{"compound": "rhombohedral BaMg4In2", "space_group": "R-3m", "method": "r2SCAN", "remark": "metallic, and in good metals electrons carry most of the heat", "B/G ratio": 1.96, "speed of longitudinal sound waves [km/s]": 3.88, "transverse acoustic velocity [km/s]": 2.14, "vm [km/s]": 2.39, "Debye temperature θD [K]": 233, "theoretical minimum κL [W/m-K]": 0.49}
{"compound": "monoclinic TcI3Cl", "space_group": "C2/m", "method": "r2SCAN+rVV10", "absolute value of the nuclear quadrupole coupling constant of chlorine [MHz]": 28.2, "position of the highest-frequency peak in the chlorine NQR spectrum [MHz]": 14.1}
{"compound": "monoclinic AgMnTe2", "space_group": "P2_1/m", "method": "r2SCAN+rVV10", "ΔHf [eV atom⁻¹]": -0.3}
{"compound": "orthorhombic triiron silicide (Fe3Si)", "space_group": "Immm", "method": "r2SCAN", "R(450 nm) [%]": 51, "R(550 nm) [%]": 54, "R(633 nm) [%]": 56, "R(650 nm) [%]": 57}
{"compound": "tetragonal Hf2ZrMo", "space_group": "P4/mmm", "method": "r2SCAN", "ε′(633 nm)": -3.4, "optical dielectric constant (imaginary part, 633 nm)": 16}
{"compound": "PrZn3As3", "space_group": "P63/mmc", "method": "r2SCAN", "electron DOS effective mass [m₀]": 1.1, "300 K effective density of conduction-band states NC [cm^-3]": 2.8e+19, "ΔE to next CB [eV]": 0.03, "effective mass of a hole (m*h) [m₀]": 0.39, "valence-band density-of-states effective mass [m₀]": 0.64, "effective density of states at the valence band edge at room temperature [cm^-3]": 1.3e+19}
{"compound": "monoclinic KYb(BH4)4", "space_group": "C2/c", "method": "r2SCAN", "K-site Vzz [×10²¹ V/m²]": 0.95, "asymmetry parameter of the electric field gradient at K": 0.15, "absolute value of the nuclear quadrupole coupling constant of potassium [MHz]": 1.39, "position of the highest-frequency peak in the potassium NQR spectrum [MHz]": 0.696}
{"compound": "orthorhombic Y2Ni9Al", "space_group": "Cmmm", "method": "r2SCAN", "g(EF) [per eV per atom]": 0.70}
{"compound": "monoclinic NiPd2O2(SeO4)", "space_group": "C2/c", "method": "r2SCAN+U", "average Bader volume per Ni atom [Å3]": 8.9, "average Bader volume per Pd atom [Å3]": 12.4, "average Bader volume per Se atom [Å3]": 13.2, "average Bader volume per O atom [Å3]": 11.1}
{"compound": "C22H20Ag2F6N4O6S2", "space_group": "P-1", "method": "r2SCAN+rVV10", "C44 [GPa]": 9.2, "C55 [GPa]": 7.0, "C66 [GPa]": 9.8, "C14 [GPa]": 0.7, "C15 [GPa]": -0.2, "C16 [GPa]": -1.8}
{"compound": "Na6SnCl8", "space_group": "Fm-3m", "method": "r2SCAN+rVV10", "ΔHf [eV atom⁻¹]": -1.9}
{"compound": "monoclinic Mg2AuGa2", "space_group": "C2/m", "method": "r2SCAN", "volume [A^3/atom]": 19}
{"compound": "aravaipaite (Pb3AlF9·H2O)", "space_group": "P-1", "method": "r2SCAN", "Al-site Vzz [×10²¹ V/m²]": 0.32, "asymmetry parameter of the electric field gradient at Al": 0.95, "absolute value of the nuclear quadrupole coupling constant of aluminum [MHz]": 1.13, "position of the highest-frequency peak in the aluminum NQR spectrum [MHz]": 0.301, "O-site Vzz [×10²¹ V/m²]": -12.2, "asymmetry parameter of the electric field gradient at O": 0.86}
{"compound": "triclinic K4PaO5", "space_group": "P-1", "method": "r2SCAN", "ΔHf [eV atom⁻¹]": -2.3}
{"compound": "Zr9VO20", "space_group": "P1", "method": "r2SCAN+U", "V magnetic moment [μ_B]": 0.80}
{"compound": "monoclinic Cu2MnSnSe3S", "space_group": "Cm", "method": "r2SCAN", "conduction-band effective mass [m₀]": 0.14}